{"compound": "SiH3 adsorbed on the Ru/Si-terminated (110) facet of RuSi with CsCl-type structure at an F precoverage of 12.3 per nm²", "system": "slab area 0.97 × 10⁻¹⁴ cm² per cell", "method": "rev-vdW-DF2", "remark": "the surface itself rearranges; the layer rearranges into a lower form than its reference; may include a further rebuilding of the surface", "net Bader charge of the adsorbate [e]": 0.44, "Δφ on adsorption [eV]": -0.52, "maximum harmonic vibrational wavenumber of the adsorbate [1/cm]": 2309}
{"compound": "AlH(N(CH3)3) adsorbed on Al-terminated D023-ZrAl3(110)", "method": "rev-vdW-DF2", "net Bader charge of the adsorbate [e]": -0.26, "ΔΦ upon adsorption (1 adsorbate per 1.47 nm²) [eV]": -1.11, "maximum harmonic vibrational wavenumber of the adsorbate [1/cm]": 3042}
{"compound": "Ir(acac)(CO)2 adsorbed on Ir(211) precovered with 7.7 O per nm²", "system": "1.82 nm² cell, acac: acetylacetonate", "method": "rev-vdW-DF2", "remark": "an adsorbed state may be short-lived; it may split as it lands", "net Bader charge of the adsorbate [e]": 0.07, "Δφ on adsorption [eV]": -1.18, "maximum harmonic vibrational wavenumber of the adsorbate [1/cm]": 3062}
{"compound": "SiH2(NEt2)2 adsorbed on a free monolayer of WSe2", "system": "not dissociated, surface concentration 0.66E14 cm-2", "method": "r²SCAN+rVV10", "net Bader charge of the adsorbate [e]": -0.02, "adsorption-induced vacuum level shift [eV]": -0.15}